First-principles data

Calculations on an additional H atom in a-Ru₇₂B₂₈ (multi-cell average, minimum-energy site) with r²SCAN (remark: a learned potential made the glass) yield a distance from H to the nearest host atom of 1.83 Å and a coordination number of H of 4.3.